DFT results

compound  case  theory  remark  result
freestanding Hf0.5Zr0.5O2 membrane with (101) faces and 6 cation layers, derived from the tetragonal P42/nmc polymorph  indices based on a 3.6 × 3.6 × 5.2 Å unit cell, layered Hf/Zr ordering, 2 adsorbed H2O per face, 45 Å² surface cell  r²SCAN+rVV10  not checked against measurements; sensitive to the arrangement of H  average cation–OH bond length for OH coordinated to 2 cations on the higher-vacuum-level face 2.16 angstrom; avg. Bader charge of 2-fold cation-coordinated OH on the slab face with higher E_vac -0.68 e; average cation–OH bond length for OH coordinated to 3 cations on the higher-vacuum-level face 2.33 angstrom; avg. Bader charge of 3-fold cation-coordinated OH on the slab face with higher E_vac -0.69 e
polar o-phase (Pca21) HfO2 (111) film with 5 layers of metal ions and vacuum on both sides  polar axis along c, 3 H2O adsorbed on each surface and 1 H⁺ transferred from the positive to the negative surface per 45 Å² cell  r²SCAN+rVV10  not checked against measurements  average M–(μ_2-OH) bond length at the P− surface 2.18 angstrom; mean q_Bader of OH bound to 2 cations (P− surface) -0.69 e; average cation–H2O bond length for 1-fold coordinated H2O on the negative polar surface 2.34 angstrom; average Bader charge qB of H2O attached to 1 cation on the negatively polarised face 0.01 e
a free-standing (100) film of 6 cation layers cut from polar orthorhombic (Pca21) ZrO2  polar axis c, with 1 NH3 taken up on each face per 26 Å² cell  r²SCAN+rVV10  not checked against measurements  average metal–OH bond length of surface μ_2-OH 2.16 angstrom; average Bader charge of surface OH bonded to 2 cations -0.71 e